Calculated properties

Cu$_{3}$Ag$_{2}$Co$_{2}$ [No. 107] | r²SCAN+rVV10 | magnetic moment 0.52 μB per atom
MgV5O12 [C2], -2% uniaxial strain along [100] | DFT-PBEsol | magnetic moment 0.17 μB per atom
hexagonal tricobalt nitride, under biaxial strain of -1.6% in the (10$\bar{1}$0) plane | DFT (r2SCAN) | magnetic moment 0.91 μB per atom
ReSnTe$_{4}$ [No. 12] | hybrid DFT (HSE06) | magnetic moment 0.31 μB per atom
CrBiCl$_{6}$ [No. 5], spiral magnetic structure, 120° turn angle | DFT (LDA) | magnetic moment 0.00 μB per atom
CuPt$_{4}$NiCo$_{4}$ [No. 8], pressurized to 1.5 GPa | DFT (r2SCAN) | magnetic moment 1.00 μB per atom
Mo$_{2}$MnMgO$_{8}$ [No. 3], under biaxial strain of +0.5% in the (010) plane | PBEsol+U | magnetic moment 0.42 μB per atom
Bi$_{2}$PrZn$_{3}$ [No. 164], under biaxial strain of +1.2% in the (0001) plane | DFT-PBEsol | magnetic moment 0.43 μB per atom